Calculated properties

ordered Ga0.75Al0.25Se0.75S0.25 in P3m1, +0.75% equibiaxial strain in (0001) by r²SCAN+D3(BJ) → total energy per atom referenced to zero strain 1.032 meV per atom, average in-plane stress (σxx + σyy)/2 (tensile > 0) 0.949 GPa
beta-SnSe, uniaxial [001] strain of +1% by rev-vdW-DF2 → total energy per atom referenced to zero strain 0.434 meV per atom, σ (uniaxial, tension positive) 0.536 GPa